r²SCAN ΔSCF on r²SCAN+rVV10 geometries gives a surface Zn atom (bonded to 3 O, and to I of the adsorbate; 0.9 Å below the adsorbate-free surface's top heavy atom; one of 3 alike) beside reacted SiH2I2 (split into H2ISi (on O) and I (on Zn)) on clean amorphous InGaZnO4 surface (coverage 0.86 per nm²) (remark: its lab check passed, but had no case like this; one small patch, and a learned potential made the glass; other products may be lower) a Zn 2p3/2 relative binding energy (substrate line set to zero) of 0.81 eV, a Zn 2p3/2 initial-state shift vs. the substrate line of 0.78 eV and a final-state contribution to the Zn 2p3/2 core-level shift relative to the substrate peak of 0.03 eV.